Simulation summary

In3GaSe3S (Cm), under 2 GPa by r2SCAN0 → computed smallest direct gap 2.194 eV